First-principles data

With r2SCAN, we obtain for Hf3Be4C5 (R-3m) a formation energy of -0.64 eV per atom.
Calculations on antifluorite Ca2Ge (temperature: 300) with r2SCAN yield a phonon thermal conductivity along the c axis at 300 K from r2SCAN Boltzmann transport calculations of 6.50 W/(m·K).
Calculations on Al9Sb5Te6 (#25) with r2SCAN+rVV10 yield a ρ of 4.08 g/cm3, a signed distance to the hull of all other phases (positive above) of 37 meV/atom and an energy of cohesion of 3.48 eV per atom.
Calculations on LiCu4B10C10N10I5 (P1) (gap: HSE06, wavelength: 589, thickness: 500) with r2SCAN+rVV10 with independent particles and HSE06's gap yield a polarization-dependent absorption edge shift of 2.35 eV, a linear absorption coefficient at a wavelength of 589 nm of 4.89 per μm, a theoretical maximum solar cell efficiency for a film 500 nm thick of 25.7 % and an electronic contribution to the relative permittivity at the independent-particle level of 6.28.
Calculations on DyFeSi3 (I4mm) with r2SCAN yield a modulus of rigidity (G) of 74 GPa and a modulus of elasticity in tension of 186 GPa.
With r2SCAN+rVV10, we obtain for HgSbP (#156) a modulus of rigidity (G) of 16 GPa and a modulus of elasticity in tension of 43 GPa.
With r2SCAN+rVV10, we obtain for the (001) surface plane of KNaGa2Sb8 (#31) (remark: may be polar) an E_surf of 0.53 J/m^2.
With HSE06, we obtain for As2O5 (C2/c) a formation energy of -1.09 eV per atom. As measured, As2O5 (orthorhombic, P212121) has a formation enthalpy of -924.9 kJ/mol, or -1.369 eV/atom (298.15 K).
With Boltzmann equation in PET-MAD, on a structure that the potential relaxed and DFT didn't, we obtain for HgCd3Se4 (P-43m) (temperature: 300) an orientationally averaged κph at T = 300 K from the BTE with MLIP force constants of 1.06 W/(m·K), a lattice thermal conductivity along the most conductive direction at 300 K from the Boltzmann transport equation with a machine-learned potential of 1.06 W/(m·K), a smallest principal value of the MLIP-based BTE lattice thermal conductivity tensor at 300 K of 1.06 W/(m·K), a ratio of maximum to minimum directional lattice thermal conductivity at 300 K from the Boltzmann transport equation with a machine learning interatomic potential of 1.00, a directionally averaged lattice thermal conductivity κL of the isotopically pure crystal at 300 K from the phonon BTE with an ML potential of 1.07 W/(m·K) and a phonon ⟨Γ/ω⟩ at 300 K (MLIP, BTE) of 4.16 %.
Calculations on Cm2Fe3Ge (R-3m) with r2SCAN yield an average volume per atom of 17.4 Å³ per atom.
With Meep, on r2SCAN, we obtain for Y2Re3In (#166) (gap: HSE06, wavelength: 352, period: 96, width: 29, height: 145) an extinction ratio of the wire grid at 352 nm of 33.6 dB and a wire-grid transmittance T at λ = 352 nm of 65 %.
With r2SCAN, we obtain for Ti4TaNb2C2N5 (#166) a K0 of 304 GPa.
With r2SCAN, we obtain for LiCuBe7 (#109) a modulus of rigidity (G) of 133 GPa and a modulus of elasticity in tension of 284 GPa.
With r2SCAN, we obtain for the (221) surface of WTc3 (P42/mmc) a WF of 4.41 eV.
With r2SCAN+U, we obtain for LiCr(TeO3)2 (#4) a ρ of 5.03 g/cm3 and a signed distance to the hull of all other phases (positive above) of 16 meV/atom.
Calculations on NH4Al6(C3H6ON5)F20·H2O (#1) with r2SCAN+rVV10 yield an average volume per atom of 9.3 Å³ per atom.